Simulation summary

Compound & Space group & Method & Result \\
\hline
RbHg2PaBr6 & P21/c & r2SCAN+rVV10 & mean atoms-in-molecules (AIM) charge on Rb 0.86 e; mean atoms-in-molecules (AIM) charge on Hg 0.01 e; mean atoms-in-molecules (AIM) charge on Pa 2.43 e; mean atoms-in-molecules (AIM) charge on Br -0.55 e \\
CuRh₂Si & #123 & r2SCAN & mean atoms-in-molecules (AIM) charge on Rh -0.65 e; mean atoms-in-molecules (AIM) charge on Cu 0.18 e; mean atoms-in-molecules (AIM) charge on Si 1.13 e \\